Computed values

HSE06 hybrid DFT run on Ca2Nb2O7 (calcium pyroniobate) (space group P-1), temperature: 300 finished: HSE06 κph(300 K) along the crystallographic c axis from the Peierls–Boltzmann equation = 2.22 W/mK